Comparing methods with experiment: density

### Li9Ge4 (Cmcm)
| source | value | notes |
|---|---|---|
| r²SCAN | 2.91 g/cm³ | calculated |
| experiment | 2.62 g/cm³ | directly measured, not X-ray density |

### monoclinic BiCrO3
| source | value | notes |
|---|---|---|
| r²SCAN+rVV10 | 8.77 g/cm³ | calculated |
| r²SCAN | 8.66 g/cm³ | calculated |
| GGA-PBE | 8.49 g/cm³ | calculated |
| experiment | 8.715 g/cm³ | perovskite, from unit-cell volume |

### L12 Mn3Ir (Pm-3m)
| source | value | notes |
|---|---|---|
| GGA-PBE | 11.84 g/cm³ | calculated |
| r²SCAN | 10.66 g/cm³ | calculated |
| experiment | 11070 kg/m³, or 11.07 g/cm³ | L12 (AuCu3 type) |

### SnI2 (C2/m)
| source | value | notes |
|---|---|---|
| r²SCAN+rVV10 | 5.376 g/cm³ | calculated |
| optB86b-vdW | 5.01 g/cm³ | calculated |
| experiment | 5.28 g/cm³ | 298 K |
| experiment | 5.285 g/cm³ | - |
| experiment | 5.29 g/cm³ | - |